## B2O47Si18Zn8 [C2], gap: HSE06, wavelength: 355, thickness: 500
r2SCAN with independent particles and HSE06's gap results
polarization-dependent absorption edge shift: 0.72 eV
α at λ = 355 nm: 0.00 per μm
photovoltaic efficiency limit for an absorber thickness of 500 nm: 0.0 %
electronic contribution to the relative permittivity at the independent-particle level: 2.32
constringence: 71.3

## B-vanadium pentoxide [C2/c], gap: HSE06, wavelength: 248, thickness: 500
r2SCAN+U with independent particles and HSE06's gap results
polarization-dependent absorption edge shift: 0.34 eV
α at λ = 248 nm: 95.08 per μm
photovoltaic efficiency limit for an absorber thickness of 500 nm: 5.6 %
electronic contribution to the relative permittivity at the independent-particle level: 7.39
constringence: 7.7
expt.: V2O5 (Pmmn): electronic permittivity = 4

## spinel CdLu2S4
r2SCAN+rVV10 with independent particles and HSE06's gap results
polarization-dependent absorption edge shift: 0.00 eV
electronic contribution to the relative permittivity at the independent-particle level: 5.61
photovoltaic efficiency limit for an absorber thickness of 500 nm: 11.8 %
α at λ = 589 nm: 0.00 per μm

## CuSbSeTe [P2_1/m]
r2SCAN with independent particles and HSE06's gap results
polarization-dependent absorption edge shift: 0.24 eV
electronic contribution to the relative permittivity at the independent-particle level: 14.81
photovoltaic efficiency limit for an absorber thickness of 30 nm: 14.2 %
α at λ = 589 nm: 34.12 per μm

## Cu3K3S2Se [Cmcm]
r2SCAN+rVV10 with independent particles and HSE06's gap results
polarization-dependent absorption edge shift: 2.35 eV
electronic contribution to the relative permittivity at the independent-particle level: 5.34
photovoltaic efficiency limit for an absorber thickness of 500 nm: 29.3 %
α at λ = 589 nm: 4.97 per μm

## CdGeSe4Sn2 [R3m], gap: HSE06, wavelength: 589, thickness: 500
r2SCAN with independent particles and HSE06's gap results
polarization-dependent absorption edge shift: 0.03 eV
α at λ = 589 nm: 29.93 per μm
photovoltaic efficiency limit for an absorber thickness of 500 nm: 26.2 %
electronic contribution to the relative permittivity at the independent-particle level: 15.03

## cubic pyrochlore cadmium pyroniobate, gap: HSE06, wavelength: 589, thickness: 500
r2SCAN with independent particles and HSE06's gap results
polarization-dependent absorption edge shift: 0.00 eV
α at λ = 589 nm: 0.00 per μm
photovoltaic efficiency limit for an absorber thickness of 500 nm: 0.0 %
electronic contribution to the relative permittivity at the independent-particle level: 5.16
constringence: 19.7

## MoNbO4 [P2_12_12]
r2SCAN+U with independent particles and r2SCAN+U's gap results
polarization-dependent absorption edge shift: 0.04 eV
electronic contribution to the relative permittivity at the independent-particle level: 6.70
α at λ = 589 nm: 12.53 per μm
photovoltaic efficiency limit for an absorber thickness of 30 nm: 10.6 %

## BiLaO10Tc2 [Pc], gap: HSE06, wavelength: 589, thickness: 500
r2SCAN with independent particles and HSE06's gap results
polarization-dependent absorption edge shift: 0.28 eV
α at λ = 589 nm: 0.00 per μm
photovoltaic efficiency limit for an absorber thickness of 500 nm: 2.2 %
electronic contribution to the relative permittivity at the independent-particle level: 4.65
constringence: 15.0

## Lu2O7Sn4 [P2_1]
r2SCAN with independent particles and HSE06's gap results
polarization-dependent absorption edge shift: 0.18 eV
electronic contribution to the relative permittivity at the independent-particle level: 5.44
photovoltaic efficiency limit for an absorber thickness of 500 nm: 8.8 %
α at λ = 589 nm: 0.00 per μm

## copper titanate [P-1], gap: HSE06, wavelength: 193, thickness: 500
r2SCAN+U with independent particles and HSE06's gap results
polarization-dependent absorption edge shift: 0.10 eV
α at λ = 193 nm: 79.90 per μm
photovoltaic efficiency limit for an absorber thickness of 500 nm: 0.9 %
electronic contribution to the relative permittivity at the independent-particle level: 5.02
constringence: 18.7

## Mo5S6Se7Si3Te3 [Pm], gap: HSE06, wavelength: 589, thickness: 500
r2SCAN+rVV10 with independent particles and HSE06's gap results
polarization-dependent absorption edge shift: 0.94 eV
α at λ = 589 nm: 9.11 per μm
photovoltaic efficiency limit for an absorber thickness of 500 nm: 27.3 %
electronic contribution to the relative permittivity at the independent-particle level: 8.78

## As4Cl3Ga4H4I [Pm]
r2SCAN+rVV10 with independent particles and HSE06's gap results
polarization-dependent absorption edge shift: 1.93 eV
electronic contribution to the relative permittivity at the independent-particle level: 5.51
photovoltaic efficiency limit for an absorber thickness of 500 nm: 20.7 %
α at λ = 589 nm: 1.23 per μm